DFT results

## tetragonal YPt6Ga (P4/mmm, #123), neutral Ga_Y defect, 32-atom cell
r2SCAN+SOC results
density of states N(E) averaged over approximately EF ± 0.4 eV: 0.581 states/eV per atom

## CuSnBiTe3 (P21/m)
r2SCAN results
density of states N(E) averaged over approximately EF ± 0.4 eV: 0.217 states/eV per atom